Compound & Space group & Case & Theory & Remark & Formation energy [eV] \\
\hline
CsMg2Zn2As3 & Pmmm & neutral As interstitial, 32-atom cell, from the pure elements & r2SCAN+D3(BJ)-ATM & - & 2.02 \\
TaCo2Al5 & I4/mmm & neutral Co vacancy, 40-atom cell, from the pure elements & MS-B86bl & doubtful: it includes the strain energy of another functional's geometry & 1.56 \\
rhombohedral TaZr$_{3}$C$_{2}$N$_{2}$ & #166 & neutral N vacancy, 32-atom supercell, elemental reference states & PBEsol & - & 3.22 \\
hexagonal InTa$_{4}$C$_{2}$As & #187 & neutral As vacancy, 32-atom supercell, elemental reference states & MACE-MPA-0 (machine-learned potential) & - & 1.68 \\